Calculated properties

crystal & space group & method & average volume per atom [Å3/atom] \\
\hline
CrMnScSe4 & P2/m, No. 10 & DFT (r2SCAN) & 21 \\
Hg3Na3Pb2Sb & P63/mcm, No. 193 & DFT (r2SCAN) & 27 \\
Ba3Pt2Bi3 & Cm & DFT (r2SCAN) & 35 \\
AgAuBr2Cl2 & C2/c, No. 15 & vdW-DF-cx & 26 \\